First-principles data

Pd(111) bonded to Ta3N5(011) (pseudobrookite structure); r²SCAN+rVV10 with HSE06 band edges; n-type barrier height 0.53 eV